Compound  Symmetry  Case  Functional  Remark  Result
Pd5Se4  P21/c  S dopant on a Se site (site 1 of 2), sublattice concentration 1/16  r2SCAN  -  substitution energy -0.05 eV
Zr6GeSb2  P31m  -  OFR2  -  density of states within about 0.4 eV of the Fermi energy 0.612 states/eV per atom
Ca6Mg3Cu10Au2Ga9  C2  pair in the middle configuration  vdW-DF2  -  density of states within about 0.4 eV of the Fermi energy 0.483 states/eV per atom
potassium manganese trifluoride (KMnF3)  P21/m  (001)-oriented surface, slab thickness = 8.8 Å  LDA+U  not the ground state; doubtful: it includes the strain energy of another functional's geometry  specific surface energy 0.73 J/m^2
Fe4Al3  -  (001)-oriented film, film thickness ~10 Å, {100}-oriented with respect to the parent cubic axes  LDA  -  magnetization M 1.03 Bohr magnetons per atom
Y3Ag2Ga  P4/mmm  -  r2SCAN  -  density of states within about 0.4 eV of the Fermi energy 0.642 states/eV per atom
Sc4Ir3Ni  I4/mmm  Fe dopant on an Ir site (site 1 of 2), sublattice concentration 1/12  PBEsol  -  density of states within about 0.4 eV of the Fermi energy 0.438 states/eV per atom
ErSeO3Cl(010) surface  Pnma  slab thickness = 6.9 Å  SevenNet-l3i5 (machine-learned potential)  -  specific surface energy 0.32 J/m^2
RbAgO2(100) surface  C2/c  slab thickness = 13.1 Å  HSE06  -  ionization energy 5.20 eV
Ag9Cu3Sn4  Pm  neutral Ag vacancy (site 2 of 9), 32-atom cell  PBEsol  doubtful: the k-mesh, or the interpolation on it, may be too coarse  density of states within about 0.4 eV of the Fermi energy 0.300 states/eV per atom
Co3Ni2O8  C2/m  -  PBEsol  without LO-TO splitting  highest Γ-point phonon frequency 682 cm⁻¹
LaHCl2  R3m  neutral Cl vacancy defect (site 1 of 2), 28 atoms per supercell  rVV10  -  net spin magnetization integrated over the cell 1 μ_B; maximum site-projected spin moment 0.068 μ_B